{"compound": "clean TiN (100) facet", "system": "dicarbonyl(cyclopentadienyl)(ethyl)ruthenium adsorbed on a full inhibitor layer of bis(dimethylamino)dimethylsilane (bound by SiMe2(NMe2)2 → SiC4H12N* + C2H6N*; 1.1 per nm²), 1.78 nm² supercell", "method": "r2SCAN+rVV10", "remark": "not checked against measurements; its electronic state is in doubt", "ΔE_ads for the molecularly adsorbed state (negative = stable) [eV]": -0.84}
{"compound": "amorphous HfO₂ surface bearing 6.7 OH groups per nm²", "system": "reaction Hf(NMe2)4 → HfC8H24N4(H)* (in which the surface's O-H bond parts, with what it took from the surface in brackets; Hf(NMe2)4 = tetrakis(dimethylamido)hafnium) at a full inhibitor layer of isopropanol (bound by iPrOH + OH* → C3H7O* + H2O; 5.0 per nm²), less one molecule per cell,, 1.19 nm² periodic slab, gas held at 10 Pa", "method": "transition-state theory on optB88-vdW//r2SCAN+rVV10", "remark": "not checked against measurements; one patch of a glass that a learned potential made; with estimated vibrations", "Arrhenius activation energy of the reaction from the adsorbed state at 250 °C [eV]": 1.00, "log10 of the first-order rate constant for reaction of the adsorbed species, in s⁻¹, at 250 °C": 0.3, "log10 of the one-way (forward) rate per site in s⁻¹ at 250 °C, with no reverse reaction": -9.0}
{"compound": "clean Ru(101̄0)", "system": "reaction HfCl4 → HfCl3* + Cl* at a full inhibitor layer of (dimethylamino)trimethylsilane (bound by SiMe3(NMe2) → SiC5H14N* + ½ H2; 2.2 per nm²), 0.92 nm² periodic slab, gas held at 10 Pa", "method": "transition-state theory on rev-vdW-DF2//r2SCAN+rVV10", "remark": "not checked against measurements; from a constrained structure, not a true saddle; its electronic state is in doubt; r2SCAN+rVV10's magnetism here may be an artefact; the rate leaves out the wait in a deeper state, so may be far too fast; the top may be a constrained point on the way into the layer; with estimated vibrations", "log10 of the first-order rate constant for reaction of the adsorbed species, in s⁻¹, at 250 °C": 8.8}
{"compound": "amorphous SiO₂ surface bearing 4.1 OH groups per nm²", "system": "GaCl3 adsorbed on a full inhibitor layer of (dimethylamino)trimethylsilane (bound by SiMe3(NMe2) + H* → SiC3H9* + C2H7N; 2.8 per nm²), 1.45 nm² periodic slab, gas held at 10 Pa", "method": "transition-state theory on rev-vdW-DF2//r2SCAN+rVV10", "remark": "not checked against measurements; one patch of a glass that a learned potential made; the slab has a lower form; with estimated vibrations", "log10 of the equilibrium site occupancy (fraction of sites) by the intact molecule at 250 °C, neglecting reactions": -8.5}
{"compound": "clean W(110)", "system": "isopropoxodimethylaluminium adsorbed on a full inhibitor layer of aniline (bound by aniline → C6H6N* + ½ H2; 2.7 per nm²), 1.48 nm² supercell", "method": "r2SCAN+rVV10", "shortest Al–N distance between the molecule and an inhibitor (Al in the molecule, N in the inhibitor) [Å]": 2.01, "z(Al, precursor) − z(top heavy atom, undisturbed layer) [Å]": -0.5, "net Bader charge on the adsorbed molecule [e]": 0.01}
{"compound": "bare Cu(111)", "system": "bis(ethylcyclopentadienyl)ruthenium adsorbed on a full inhibitor layer of isopropanol (bound by iPrOH → C3H7O* + ½ H2; 3.4 per nm²), less one molecule per cell,, 1.48 nm² cell", "method": "transition-state theory on r2SCAN+rVV10", "remark": "not checked against measurements; with estimated vibrations", "Arrhenius activation energy of molecular desorption at 250 °C [eV]": 0.92, "log10 A (s⁻¹), molecular desorption, 250 °C": 18.2, "log10 of the molecular desorption rate constant in s⁻¹ at 150 °C": 7.2, "log10 of the molecular desorption rate constant in s⁻¹ at 250 °C": 9.4, "log10 of the molecular desorption rate constant in s⁻¹ at 350 °C": 10.8}
{"compound": "amorphous Si₃N₄, surface groups: 4.3 NH₂/nm² + 4.3 NH/nm²", "system": "reaction C8H18O3P* + H2 → OctPO3H2 + H* at a full inhibitor layer of octylphosphonic acid (bound by OctPO3H2 + NH2* → PC8H18O3* + NH3; 4.3 per nm²), 1.16 nm² supercell", "method": "ωB97M-V//r2SCAN+rVV10", "remark": "r2SCAN+rVV10 missed its lab check on layers' densities and losses; its edge-sharing tetrahedra may be unusually reactive; one patch of a glass that a learned potential made; the slab has a lower form", "saddle-point energy relative to the isolated reactants [eV]": 2.72, "largest barrier from any local minimum along the path [eV]": 2.53, "ΔE, separated reactants → adsorbed products [eV]": 0.95, "overall energy change of reaction from isolated reactants to isolated products [eV]": 3.38, "desorption energy E_des of the gas-phase product [eV]": 2.42}
{"compound": "a-Al₂O₃ with 7.2 F/nm²", "system": "reaction [C6H7N]* + MoCl5 → [C6H7N]·MoCl5 at a full inhibitor layer of aniline (bound by aniline → aniline*; 0.9 per nm²), 1.11 nm² supercell", "method": "r2SCAN+rVV10", "remark": "one patch of a glass that a learned potential made; the slab has a lower form", "partial charge of the reacting Al atom at the transition state from Bader analysis [e]": 2.60, "partial charge of the reacting N atom at the transition state from Bader analysis [e]": -1.31, "partial charge of the reacting Mo atom at the transition state from Bader analysis [e]": 2.06}